First-principles data

rigid-ion Morse (force field) run on MgO2Zn [P-6m2], (10-10) biaxial strain, ε = -0.75% finished: V/N = 11.0 Å3/atom